First-principles data

When an In cluster (n = 6) deposited on α-cristobalite SiO2(101) with 4.9 Q³ (single) silanols per nm² (lowest-energy structure found, unreacted with the surface) is calculated with PBEsol (remark: the same calculation in r2SCAN+rVV10 missed its lab check; a larger cell may hold a lower, longer shape), the ΔE of fission into supported clusters of size 4 and 2 is 2.67 eV.
We ran RPBE on gold cluster containing 6 atoms, supported on molybdenum(110) (lowest-energy structure found, unreacted with the surface) (remark: the same calculation in r2SCAN+rVV10 missed its lab check; a larger cell may hold a lower, longer shape) and found that its ΔE of fission into supported clusters of size 4 and 2 is -0.10 eV.
We ran HSE06+D3(BJ)//r²SCAN+rVV10 on a 6-atom Ir cluster on β-Si3N4(10-10) with 4.5 NH2 and 4.5 NH per nm² (lowest form found, unreacted with the surface) (remark: the same calculation in r2SCAN+rVV10 missed its lab check; may include a change of the surface itself; an atom lies within the surface; rests on an intact structure that is metastable against reacting with the surface) and found that its ΔE of fission into supported clusters of size 4 and 2 is 3.35 eV.
We ran PBEsol on 6-atom Ru nucleus on Ru(0001) (homoepitaxy) (lowest-energy structure found, unreacted with the surface) (remark: the same calculation in r2SCAN+rVV10 missed its lab check; a larger cell may hold a lower, longer shape) and found that its ΔE of fission into supported clusters of size 4 and 2 is 1.72 eV.
When a 6-atom Cu cluster on bare bixbyite In2O3(111) (lowest-energy structure found, unreacted with the surface) is calculated with PBEsol (remark: the same calculation in r2SCAN+rVV10 missed its lab check; rests on an intact structure that is metastable against reacting with the surface), the ΔE of fission into supported clusters of size 4 and 2 is 0.98 eV.
When Mo6 on S-deficient monolayer MoS2 (freestanding, one S vacancy per 16 top S sites) (lowest-energy structure found, unreacted with the surface) is calculated with HSE06+D3(BJ)//r²SCAN+rVV10 (remark: the same calculation in r2SCAN+rVV10 missed its lab check; each separated part has a vacancy of its own; rests on an intact structure that is metastable against reacting with the surface; the program warned about an electronic state), the ΔE of fission into supported clusters of size 4 and 2 is -0.05 eV.
We ran r²SCAN+rVV10 on Rh_6 cluster on monolayer MoSe2 (lowest-energy structure found, unreacted with the surface) (remark: this method missed its lab check; rests on an intact structure that is metastable against reacting with the surface) and found that its ΔE of fission into supported clusters of size 4 and 2 is 2.35 eV and its ΔE of fission into supported clusters of size 3 and 3 is 3.08 eV.
When a 6-atom Co cluster on bare RuO2(110) (lowest form found, unreacted with the surface) is calculated with r²SCAN+rVV10 (remark: this method missed its lab check; rests on an intact structure that is metastable against reacting with the surface; the slab's magnetism may be an artefact), the ΔE of fission into supported clusters of size 4 and 2 is 0.94 eV and the ΔE of fission into supported clusters of size 3 and 3 is 1.28 eV.
We ran rev-vdW-DF2 on Ta_6 cluster on monolayer WS2 (lowest-energy structure found, unreacted with the surface) (remark: the same calculation in r2SCAN+rVV10 missed its lab check; a much lower form may have been missed; rests on an intact structure that is metastable against reacting with the surface) and found that its ΔE of fission into supported clusters of size 4 and 2 is 6.15 eV.
When 6-atom Ru cluster on CH3-covered Si(111) with full coverage of one CH3 on each top-layer Si atom (lowest-energy structure found, unreacted with the surface) is calculated with PBEsol (remark: the same calculation in r2SCAN+rVV10 missed its lab check; a much lower form may have been missed; rests on an intact structure that is metastable against reacting with the surface), the ΔE of fission into supported clusters of size 4 and 2 is 6.86 eV.
We ran PBEsol on Mo_6 on clean β-Mo2N(001) (lowest-energy structure found, unreacted with the surface) (remark: the same calculation in r2SCAN+rVV10 missed its lab check; rests on an intact structure that is metastable against reacting with the surface) and found that its ΔE of fission into supported clusters of size 4 and 2 is 1.61 eV and its ΔE of fission into supported clusters of size 3 and 3 is 2.12 eV.
We ran HSE06+D3(BJ)//r²SCAN+rVV10 on Fe_6 cluster on monolayer WSe2 (lowest-energy structure found, unreacted with the surface) (remark: the same calculation in r2SCAN+rVV10 missed its lab check; a much lower form may have been missed; rests on an intact structure that is metastable against reacting with the surface) and found that its ΔE of fission into supported clusters of size 4 and 2 is 2.85 eV.